Simulation summary

* Au2CuBi (Fm-3m, cubic): r2SCAN meta-GGA formation energy per atom 0.25 eV atom⁻¹